Within HSE06 hybrid DFT, tetragonal HfV2Al4 (space group I4/mmm) (lattice fixed to that of HfV2Ga4) is found to have a mean density of states in a window of roughly ±0.2 eV centred on EF of 0.315 states/eV per atom.